* Si(110), with one H on each top Si atom, then modified (added HCl: 0.8 per nm²), recoil ejection of SiCl from the surface, kick along the outward normal to the group SiCl as a whole, which has 3 Si-Si bonds to the surface and whose Si lies 2.59 Å below the highest atom, 1.25 nm² cell at 0 K: r²SCAN molecular dynamics (remark: not checked against measurements) estimated outward translational kinetic energy of emitted SiCl far from the surface, given a recoil of 10.49 eV 0.05 eV, estimated outward translational kinetic energy of emitted SiCl far from the surface, given a recoil of 11.07 eV 0.70 eV, estimated outward translational kinetic energy of emitted SiCl far from the surface, given a recoil of 12 eV 1.82 eV